Calculated properties

PET-OMAD-S (machine-learned potential) gives TiSn3C4 (P3m1, No. 156) a formation energy of 0.56 eV/atom. PET-OMat-S (machine-learned potential) predicts that Ca4Ni (Pm-3m, No. 221) has a formation energy of -0.05 eV/atom. DFT (PBEsol) predicts that LaCaSi4 (P6/mmm, No. 191) has a formation energy of -0.53 eV/atom. DFT (PBEsol) gives MgMoO4 (I41/amd) a formation energy of -2.26 eV/atom. Measurements on MgMoO4 (C2/m) find a formation enthalpy of -335.5 kcal/mol (298 K). MACE-MPA-0 (machine-learned potential) predicts that MnPd2 (Immm, No. 71) (remark: not the ground state) has a formation energy of -0.23 eV/atom. rVV10 predicts that ZrTaSnS6 (P3m1, No. 156) has a formation energy of -1.08 eV/atom. PET-OMat-S (machine-learned potential) gives Zr3Te2Se (R32, No. 155) a formation energy of -1.02 eV/atom. DFT-LDA gives HgSiS (Pmn2_1, No. 31) a formation energy of -0.15 eV/atom.